DFT results

r2SCAN predicts that an H atom (neighbours Ga at 1.56 Å (which has 3 O), Zn at 1.95 Å (4 O); nearest O at 2.40 and 2.62 Å) at an O vacancy holding one H (charge 0; as H on metal; the missing O was bonded to 2 Ga and 1 Zn; nearest metals Zn at 1.6 Å, Ga at 1.9 Å, Ga at 2.2 Å, Zn at 3.3 Å and Zn at 3.6 Å) in amorphous ternary oxide containing gallium and zinc in a mole ratio of 2 to 1 (remark: not checked against measurements; a learned potential made the glass; this form is never the stable one in HSE06) has an isotropic ¹H hyperfine coupling of 7.5 MHz, a principal ¹H hyperfine value (smallest in size) of 5.9 MHz, a principal ¹H hyperfine value (middle in size) of 6.7 MHz and a principal ¹H hyperfine value (largest in size) of 9.9 MHz.

r2SCAN on HSE06 geometries predicts that a missing indium atom (v(In)) in IGZO (P2/m) (Ga and Zn ordered in rows, charge 0, spin 1/2, on the In site with 6 O at a mean 2.19 Å, about C1 symmetry, nucleus: Ga with 4 O at 1.80 to 1.97 Å, 2.31 Å from the atom with the most spin) (remark: the state is in doubt; the isotropic part lacks core polarization; in a test radical the isotropic part was over 25% off the all-electron value) has an isotropic ⁶⁹Ga hyperfine coupling a of -16.8 MHz and an axial ⁶⁹Ga hyperfine coupling b (A∥ = a + 2b) of 0.59 MHz.

r2SCAN+rVV10 gives HCl adsorbed on fluorinated anatase TiO2(001), with 4.7 terminal F per nm² (coverage 0.78 per nm², intact) (remark: the real surface's reconstruction is left out) a shortest bond from adsorbate Cl to surface Ti of 2.59 Å, a shortest hydrogen bond (Cl-H···F, from the adsorbate's H to the acceptor) of 1.64 Å and a largest change in Cl-H bond length on adsorption of 0.057 Å.

harmonic transition-state theory on optB88-vdW//rev-vdW-DF2 gives the reaction Co(CH2CHCH2)* + H* → Co* + CH3CHCH2* on Co(0001) (remark: the same calculation in rev-vdW-DF2 missed its lab check on barriers) a log10 of the forward rate constant in s⁻¹ (200 °C, per site at unit coverages) of 1.4, a log10 of the forward rate constant in s⁻¹ (300 °C, per site at unit coverages) of 3.5, a log10 of the forward rate constant in s⁻¹ (400 °C, per site at unit coverages) of 5.0 and a log10 of the backward rate constant in s⁻¹ (300 °C, per site at unit coverages) of 5.1.

r2SCAN predicts that N-decorated O vacancy near the interface of amorphous HfO2 on amorphous InGa3Zn2O8 (0.1 Å into the amorphous HfO2 from interface 2) (remark: one site in one model; a metastable level in HSE06; the glass itself may hold the carrier; the same calculation in HSE06 missed its lab check) has a transition level above valence band of amorphous InGa3Zn2O8 (0/-1) of 0.72 eV.

r2SCAN with HSE06 band edges + a polaron self-interaction correction predicts that calcium substituting for aluminum (Ca(Al)) in ordered In0.125Al0.875N (Cm) (an ordered alloy, on the 2a site with 4 N neighbours at a mean 1.91 Å) (remark: this method missed its lab check on levels) has a zero phonon line (electron capture at charge 0) of 3.35 eV, a relaxation energy (electron capture at charge 0) of 0.61 eV, a mean phonon energy (electron capture at charge 0) of 69 meV, a lower bound on the Huang Rhys factor (electron capture at charge 0) of 8.8, a classical barrier to nonradiative capture (electron capture at charge 0) of 3.05 eV and an emission width at 300 K (electron capture at charge 0) of 0.52 eV.

RPBE//r2SCAN+rVV10 gives the etch step *W + *O → WO(g) (the W is an adatom, and takes O from the terrace) on W(110) with 0.9 O per nm² on its terrace (1.13 nm² cell) (remark: not checked against measurements; its electronic state is in doubt) a reaction energy (to the separated products) of 5.85 eV, a desorption energy of the gaseous product of 5.03 eV and a desorption energy of the gaseous product (from its lowest adsorbed form found) of 5.49 eV.

ωB97X-D3(BJ) predicts that gaseous MgF(NH2)⁻ (doublet, anion of: amidofluoromagnesium) has a Hirshfeld charge on the Mg atom of -0.02 e, a Hirshfeld charge on the F atom of -0.50 e, a Hirshfeld charge on the amido ligand of -0.47 e, a Hirshfeld spin population on the Mg atom of 0.91, a Hirshfeld spin population on the F atom of 0.03 and a Hirshfeld spin population on the amido ligand of 0.07.

CCSD(T)//ωB97X-D3(BJ) predicts that the gas-phase dissociative ionization e⁻ + SbH2(iPr) → SbH2 + iPr⁺ + 2 e⁻ (remark: not checked against measurements) has a thermochemical threshold energy at 0 K of 9.54 eV.

ωB97M-V//ωB97X-D3(BJ) gives gaseous TaF5(thf) (name: pentafluoro(tetrahydrofuran)tantalum) (remark: not checked against measurements) a vertical ionization energy of 11.38 eV, an adiabatic ionization energy (the cation is in loosely held pieces) of 10.23 eV, an adiabatic electron affinity of 0.43 eV and an anion vertical detachment energy of 1.35 eV.

HISS gives an O vacancy holding two H in amorphous In-Ga-Zn oxide (In:Ga:Zn = 5:1:3) (remark: a learned potential made the glass; not checked against measurements) a standard deviation over sites of the transition level (+2/0) of 0.26 eV and a standard deviation over sites of the transition level (+2/0, after any downhill hop at each charge) of 0.16 eV.

B2GP-PLYP-D3(BJ)//ωB97X-D3(BJ) predicts that the reaction TeHF(g) → TeF(g) + H(g) (remark: not checked against measurements) has a bond dissociation energy at 0 K of 2.52 eV.

r2SCAN gives P substituting for Si at the (114)[1-10] symmetric tilt grain boundary in C11b WSi2 (substituting for Si 1.7 Å from the boundary plane, one solute atom per 0.82 nm²) (remark: not checked against measurements) a segregation energy from a substitutional site in bulk WSi2 (negative if bound) of -0.40 eV.

transition-state theory on r2SCAN+rVV10 gives the reaction Si-H* + Si(nPr)(OMe)3 → Si-OMe* + SiH(nPr)(OMe)2 (Si(nPr)(OMe)3 = trimethoxy(propyl)silane) on Si(100)-(2×1):H with one H per dimer atom (1.18 nm² cell, gas at 10 Pa) (remark: this method missed its lab check on sticking probabilities) a log10 of the net rate per site in s⁻¹, ignoring competing reactions (150 °C) of -14.3, a log10 of the net rate per site in s⁻¹, ignoring competing reactions (250 °C) of -12.4, a log10 of the net rate per site in s⁻¹, ignoring competing reactions (350 °C) of -11.1 and a log10 of the net rate per site in s⁻¹, ignoring competing reactions (450 °C) of -10.1.

r2SCAN+rVV10 predicts that a B atom (bonded to 3 F, and to O of the surface) of intact adsorbed BF3 on O-covered Mo(110) (0.50 ML, threefold sites, 2×1) (coverage 0.89 per nm²) has a shortest bond length B-F of 1.34 Å, a longest bond length B-F of 1.49 Å, a bond length B-O (to the surface) of 1.54 Å and a height above the adsorbate-free surface's top heavy atom of 1.5 Å.

one-shot HSE06 on r2SCAN+rVV10 orbitals and geometries gives an unsupported (110) nanosheet comprising 8 cationic layers of orthorhombic Pca21-Hf0.5Zr0.5O2 (polar axis c, Hf and Zr in alternate planes, with 1 HCl taken up on each face per 37 Å² cell) (remark: not checked against measurements; sensitive to the arrangement of H; the k-mesh can miss a band edge) an electron affinity (from the bulk band edge, mean of both faces) of 3.04 eV.

r2SCAN+rVV10 gives the band of the rock of CH3 bonded to Si (mixed with the bend of OH bonded to two Al; the highest in wavenumber of 3 such; 4 modes per cell) at the reacting site after the step O-H* + SiMe3(NMe2) → O-SiMe3* + HNMe2 on (0001)-oriented α-Al2O3 with a hydroxylated surface (15.3 bridging OH sites/nm²) (1.4 nm² cell) (remark: such values missed their lab check in r2SCAN+rVV10; the product may have lower forms) a harmonic wavenumber (intensity-weighted mean) of 838 cm-1 and a harmonic wavenumber with D in place of H of 715 cm-1.

optB88-vdW//rev-vdW-DF2 predicts that the reaction SiBr3* → SiBr2* + Br* on Si-terminated C49-TiSi2(021) (axes a < c < b) (remark: not checked against measurements) has a reaction energy (each species adsorbed separately) of -0.65 eV.

r2SCAN+rVV10 gives wurtzite SiC, 180° domain wall, (10-10) wall plane (the zigzag inversion boundary IDB*, at +2% biaxial strain across the polar axis) (remark: not checked against measurements) a wall energy of 435.2 mJ/m², a barrier for the whole wall to move one step of 916.6 mJ/m², a field that removes the barrier for the whole wall to move at 0 K of 37 MV/cm and a change in polarization across the wall of 367.2 μC/cm².

harmonic transition-state theory on RPBE//rev-vdW-DF2 gives the elementary step *NiI → *Ni + *I on Ni(111) a log10 of the forward rate constant in s⁻¹ (200 °C) of 10.7, a log10 of the forward rate constant in s⁻¹ (300 °C) of 11.0, a log10 of the forward rate constant in s⁻¹ (400 °C) of 11.2 and a log10 of the backward rate constant in s⁻¹ (300 °C, per site at unit coverages) of 11.5.

r2SCAN predicts that a Ga atom (bonded to 5 O; 3.97 Å from the defect) at an O vacancy holding two H (charge 0; as two H on metals; the missing O was bonded to 1 In and 2 Ga; nearest metals Ga at 1.8 Å, In at 2.1 Å, Ga at 2.5 Å, Zn at 3.3 Å and Ga at 3.4 Å) in a-InGaZnO (In:Ga:Zn = 2:3:1) (remark: not checked against measurements; a learned potential made the glass; with the core hole its sign may differ) has an initial-state Ga 1s binding-energy shift (relative to its element's mean in the defect-free film) of -0.36 eV and an initial-state Ga 1s binding-energy shift (relative to the same atom without the defect) of -0.04 eV.

rev-vdW-DF2 gives CH3CH2CHCH2 adsorbed on Rh(211) a shortest bond from adsorbate C to surface Rh of 2.11 Å, a shortest bond from adsorbate H to surface Rh of 1.97 Å and a longest C-C bond length within the adsorbate of 1.53 Å.

r2SCAN+rVV10 predicts that wurtzite-structure Al0.75Sc0.25N with 4.17% of its cation sites occupied by Gd (stress-free, one quasi-random Al34Sc12Gd2N48 cell) has an effective coordination number of Al of 4.0, a mean bond length of Al of 1.905 Å, an effective coordination number of Sc of 4.0, a mean bond length of Sc of 2.081 Å, an effective coordination number of Gd of 4.0 and a mean bond length of Gd of 2.228 Å.

r2SCAN predicts that Sn-alloyed polar Pca2₁ ZrO2 with Sn on 12.5% of cation sites (stress-free, one quasi-random Zr28Sn4O64 cell, single domain, axis 1 the long one and 3 along the polarization as counted from fluorite) (remark: not checked against measurements) has a piezoelectric constant d33 of -4.7 pm/V, a piezoelectric constant d31 of -15.5 pm/V, a piezoelectric constant d32 of -2.2 pm/V, a piezoelectric constant d15 of -8.2 pm/V, a piezoelectric constant d24 of 6.1 pm/V and a piezoelectric constant d33,f of a clamped film (along c) of -7.09 pm/V.

RPBE//rev-vdW-DF2 predicts that Ti(N(CH3)2)3(NH3)Cp adsorbed on N/Ti-terminated TiN(100) (remark: the same calculation in rev-vdW-DF2 missed its lab check) has a formation energy (against Ti(s), CH4(g), NH3(g) and H2(g)) of 13.65 eV.

r2SCAN+rVV10 predicts that brookite TiO2 with 2 Al for Ti and 1 O vacancy in 16 formula units (one quasi-random cell, stress-free, space group P1) (remark: not checked against measurements; the brookite cell's phonons weren't tested) has a shortest lattice constant of 5.106 Å, a middle lattice constant of 5.433 Å, a longest lattice constant of 9.138 Å, a volume per formula unit of 31.69 Å³ and a largest displacement from an ideal site of 0.39 Å.

r2SCAN gives NiSi2 (fluorite, C1), Σ11 (113)[1-10] symmetric tilt GB, Ni on Si site (one antisite atom per 0.72 nm²) (remark: not checked against measurements) a segregation energy from a substitutional site in bulk NiSi2 (negative if bound) (most stable site) of 0.24 eV.

transition-state theory on rev-vdW-DF2//r2SCAN+rVV10 predicts that the reaction O-H* + AlMe2(OiPr) → O-AlMe(OiPr)* + CH4 (AlMe2(OiPr) = isopropoxodimethylaluminium) on amorphous SiO2 with 4.1 OH per nm² (1.45 nm² cell, gas at 10 Pa) (remark: this method missed its lab check on sticking probabilities; one patch of a glass that a learned potential made; the adsorbed and transition states count from slightly different forms of the surface; the slab has a lower form; with estimated vibrations) has a log10 of the net rate per site in s⁻¹, ignoring competing reactions (150 °C) of 4.3, a log10 of the net rate per site in s⁻¹, ignoring competing reactions (250 °C) of 4.3, a log10 of the net rate per site in s⁻¹, ignoring competing reactions (350 °C) of 4.0 and a log10 of the net rate per site in s⁻¹, ignoring competing reactions (450 °C) of 3.2.

r2SCAN+rVV10 predicts that the reaction Si-O + HCl → Si-Cl + H-O of one molecule with one Si-O bond in carbon-doped oxide (SiCOH) with one CH3 for every three Si (amorphous Si30C10O55H30 model) (at one 1.63 Å bond picked as typical, with the attacked Si bonded to 3 O and 1 C, and the leaving O to 2 Si at an angle of 144° to the bond, in the product) (remark: the glass is a bond-switching model) has a Bader charge of the attacked Si of 3.05 e, a Bader charge of the leaving O of -1.46 e, a Bader charge of the molecule's Cl of -0.76 e and a Bader charge of the transferred H of 0.64 e.

PBE0-D3(BJ)//ωB97X-D3(BJ) gives the gas-phase ion-pair formation e⁻ + GaEt3 → GaEt2⁺ + C2H5⁻ + e⁻ (remark: not checked against measurements) a thermochemical threshold energy at 0 K of 9.00 eV.

PBE0-D3(BJ)//ωB97X-D3(BJ) predicts that the gas-phase dissociative electron attachment e⁻ + SiF(OH) → Si(OH)⁻ + F (remark: not checked against measurements) has a thermochemical threshold energy at 0 K of 5.80 eV.

ωB97M-V/SMD//B3LYP-D4 predicts that the first intermediate in the aqueous cleavage of the Si-O bond of Si(OSiH3)3-OH (a cluster model of SiO2) by HF with acetic acid (3 further explicit waters, etchant at 1 mol/L, its parts already together, associative path; at this point: adduct) has a Si-O Wiberg bond order (bond to the leaving group) of 0.67, an intrinsic atomic orbital charge on the central Si of 1.90 e, an intrinsic atomic orbital charge on the leaving O of -0.84 e and a Si-F Wiberg bond order (new bond) of 0.46.